Compound	Space group	Theory	Result
NiBi₂S₅	C2/m, no. 12	r²SCAN+rVV10	density 6.16 g/cm³; energy above competing phases 151 meV/atom; cohesive energy 3.48 eV/atom
Al₂GaCuO₅	Pnma, no. 62	r2SCAN meta-GGA	density 4.90 g/cm³; energy above competing phases 54 meV/atom; cohesive energy 5.59 eV/atom
Cu₅TeS₄	Pc, no. 7	r2SCAN meta-GGA	density 5.19 g/cm³; energy above competing phases 11 meV/atom; cohesive energy 3.60 eV/atom; states at Fermi level 0.66 per eV per atom
InWBa₃P₄	P1̄, no. 2	r2SCAN meta-GGA	density 5.08 g/cm³; energy above competing phases 20 meV/atom; cohesive energy 4.31 eV/atom